Computed values

With PBE0-D3(BJ)/SMD//B3LYP-D4 with no outer waters, we obtain for the aqueous conversion of [Ce(C6H4NO2)(H2O)7]²⁺ (capped square antiprismatic, doublet, ligand bound by 1 carboxyl O and 1 ring N) to [Ce(C6H4NO2)(H2O)8]²⁺ (capped square antiprismatic, doublet, ligand bound by 1 carboxyl O) (balanced by liquid water; ligand, in any protonation state: picolinate) (remark: not checked against measurements) a ΔG° at 25 °C of 10.9 kJ mol⁻¹.
With LAK on r2SCAN geometries, we obtain for an O atom (bonded to 2 In and 1 Zn; to 3 In and 1 Zn without the defect; 3.14 Å from the defect) at interstitial H (charge -1; as a hydroxyl; nearest metals In at 2.4 Å, Zn at 2.5 Å, In at 2.7 Å, In at 2.9 Å and In at 2.9 Å) in a-InZnO (In:Zn = 5:1) (remark: such values missed their lab check; a learned potential made the glass; it may ionize in a larger cell; metals trap two of the electrons, and in HSE06 such forms are almost never as stable as charge +1) a ¹⁷O quadrupolar coupling constant C_Q of 3.22 MHz.
Calculations on Zr(Al)-V(Al) in wurtzite aluminum nitride (charge -1, spin 1/2, about C1 symmetry, nucleus: N with 4 Al at 1.89 to 1.90 Å, 2.89 Å from the atom with the most spin, the lower in isotropic coupling's size of 2 such) with DD-PBE0 on HSE06 geometries yield an isotropic part of the nitrogen-14 hyperfine tensor of 4.10 MHz, a ¹⁴N anisotropic hyperfine constant b (A∥ = a + 2b) of 1.99 MHz, a ¹⁴N quadrupole coupling constant e²qQ/h of -0.04 MHz and a ∫(ρ↑ − ρ↓) dV over the atom's Voronoi cell of 0.034 electrons.
With r2SCAN+rVV10//rev-vdW-DF2, we obtain for the reaction Ir(cyclo[CH2CH2CHCHCH2CHCHCH])(MeCp)* → Ir(MeCp)* + cyclo[CH2CH2CHCHCH2CHCHCH]* on Ir(100) (remark: this method puts whole depositions too far uphill; an adsorbate's ring lies on the surface, and has nearly left its metal; close to its periodic image, so may depend on the cell's size) a reaction energy with each species adsorbed separately of -0.81 eV.